DFT results

| compound | space group | system | method | remark | result |
|---|---|---|---|---|---|
| YAl2Si2 | P-3m1 | - | PBEsol | - | DOS at the Fermi level 0.320 states/eV per atom |
| AgInS2 | P3m1 | - | LDA | - | DOS at the Fermi level 0.217 states/eV per atom; average v_F 2.143 10⁵ m/s |
| ZrTa | Cmmm | - | r2SCAN+SOC | - | DOS at the Fermi level 1.532 states/eV per atom; average v_F 4.218 10⁵ m/s |
| TiNi | P4/nmm | +2% (001) biaxial strain | r2SCAN | - | DOS at the Fermi level 1.293 states/eV per atom; average v_F 2.052 10⁵ m/s |
| SnGa | P6_3mc | - | r2SCAN+SOC | - | DOS at the Fermi level 0.453 states/eV per atom; average v_F 8.062 10⁵ m/s |
| Cu5NiSn2 | Amm2 | - | SCAN | - | DOS at the Fermi level 0.370 states/eV per atom |
| PtNi3Al4 | P4/mmm | +2.4% (001) biaxial strain | revPBE | - | DOS at the Fermi level 0.398 states/eV per atom |
| RuCoIr | P3m1 | - | PBEsol | not the ground state | DOS at the Fermi level 1.204 states/eV per atom; average v_F 4.109 10⁵ m/s; electron spin polarization in an energy window around E_F -12.00 %; largest local spin magnetic moment μ_spin 1.269 μ_B |